Simulation summary

Compound & Symmetry & Case & Functional & Remark & E_vac − E_VBM [eV] & experimental value \\
\hline
ordered Zn0.5Cd0.5Te(110) surface & I-42d, tetragonal & film 8.9 angstroms in thickness & DFT-PBEsol & - & 5.25 & - \\
ordered In0.25Al0.75As(010) surface & Cm, monoclinic & film 8.2 angstroms in thickness & DFT-r2SCAN & - & 5.65 & - \\
In2AlP2Sb & Imm2 & (010) surface, 4.3 Å film & DFT-r2SCAN & - & 4.67 & - \\
Ga2AlN3(11-20) surface & P3m1, trigonal & film 9.5 angstroms in thickness & PBE0@PBE & - & 6.99 & - \\
layered hexagonal AlN & P63/mmc & (11-20) surface, 8.3 Å film & DFT (LDA) & - & 4.98 & AlN (P63mc): ionisation energy 9.5 eV (air-exposed epitaxial film, unchanged after sputter and anneal, synchrotron ARUPS) \\
Cd2SnO4(010) surface & Pbam, orthorhombic & film 10.0 angstroms in thickness & DFT (LDA) & - & 6.29 & - \\
ordered Sb2S1.5Te1.5 & Cm, monoclinic & 2D slab, number of layers: 2 & HSE06@PBE & doubtful & 5.01 & - \\
PbCl2-type CaF2(010) surface & - & film 8.9 angstroms in thickness & DFT-r2SCAN & - & 7.96 & CaF2 (Fm-3m): ionisation energy 11.96 eV (printed as work function, counted from valence band top) \\
CsRbFCl(110) surface & P4mm, tetragonal & film 12.6 angstroms in thickness & HSE03 & - & 6.69 & - \\
ordered Zr0.5Ti0.5O2(100) surface & I-4m2, tetragonal & film 7.7 angstroms in thickness & DFT-r2SCAN & - & 7.02 & - \\
HfSSe & P3m1 & sheet, 1 layer & r2SCAN+rVV10 & doubtful & 6.00 & - \\
Ga3PAsSb & P3m1 & (11-20) surface, 4.1 Å film & DFT-PBEsol & - & 5.20 & - \\
GaAl2PAs2(11-20) surface & P3m1, trigonal & film 7.9 angstroms in thickness & PBE0@PBE & - & 6.11 & - \\
ZrO2 & - & (100)-oriented slab, approx. thickness 8 Å, S instead of the outermost O & DFT-PBE & - & 6.53 & - \\
ordered In0.75Ga0.25P(010) surface & Cm, monoclinic & film 10.2 angstroms in thickness & DFT-PBEsol & - & 5.22 & - \\
NaC(110) surface & I41/acd, tetragonal & film 7.1 angstroms in thickness & AM05 & - & 4.61 & - \\
2H-GaSb(11-20) surface & - & film 8.8 angstroms in thickness & DFT-PBE & - & 4.80 & GaSb (F-43m): ionisation energy 4.76 eV \\
ordered Sn0.5Ge0.5Se0.5Te0.5(010) surface & R3m, rhombohedral & film 8.4 angstroms in thickness & DFT-PBEsol & - & 4.67 & - \\
wurtzite AlAs(10-10) surface & P63mc, hexagonal & film 10.5 angstroms in thickness & DFT-PBE & - & 5.34 & AlAs (F-43m): ionisation energy 6 eV \\
2H-WSSe & P63mc, hexagonal & 2D slab, number of layers: 2 & DFT-HSE06 & doubtful & 4.72 & - \\
AgCuGeSe3(010) surface & Cm, monoclinic & film 4.1 angstroms in thickness & PBE+D3 & - & 4.80 & - \\
NaZnSb(100) surface & P4/nmm, tetragonal & film 6.7 angstroms in thickness & DFT-PBE & - & 3.60 & - \\
ordered W0.5Mo0.5Te2 & Cm, monoclinic & 2D slab, number of layers: 3 & DFT (LDA) & doubtful & 4.93 & - \\
ZrPtGe(110) surface & F-43m, cubic & film 4.3 angstroms in thickness & WC & - & 3.81 & - \\
BeZnO2(11-20) surface & P3m1, trigonal & film 8.9 angstroms in thickness & DFT (LDA) & - & 6.34 & - \\
In2AlSb3 & I-4m2 & (100) surface, 4.5 Å film & PBE+D3(BJ) & - & 4.70 & - \\
TlCl(001) surface & Fm-3m, cubic & film 9.8 angstroms in thickness & PBE0@PBE & - & 6.66 & - \\
Pb4SnSe5(100) surface & I4/mmm, tetragonal & film 8.6 angstroms in thickness & DFT-PBE & - & 4.33 & - \\
Gd2O3 & - & (0001)-oriented slab, approx. thickness 12 Å, Se instead of the outermost O & DFT-PBEsol & - & 6.27 & - \\
B1 LiCl(110) surface & - & film 7.2 angstroms in thickness & DFT-r2SCAN & - & 7.14 & - \\
MoSeTe & R3m & sheet, 3 layers & DFT (LDA) & doubtful & 5.71 & - \\
Si(111) surface & - & 15.7 Å thick hydrogen-passivated film & DFT-r2SCAN & - & 4.90 & - \\